We ran vdW-DF-C09 on ZrSi2N4 (Pm, no. 6) (remark: doubtful: it includes the strain energy of another functional's geometry) and found that its formation energy is -1.3 eV per atom.
We ran rev-vdW-DF2 on a two-dimensional (2D) nanosheet of GeSb2S2Te2 (R3m, no. 160) (1 monolayer) and found that its formation energy is -0.1 eV per atom.
When W2Co2BP (Pmn21) is calculated with PW91 (remark: doubtful: it includes the strain energy of another functional's geometry), the formation energy is -0.4 eV per atom.
When WMoO6 (Pmn21, no. 31) is calculated with r2SCAN meta-GGA (remark: doubtful: it includes the strain energy of another functional's geometry), the formation energy is -2.2 eV per atom.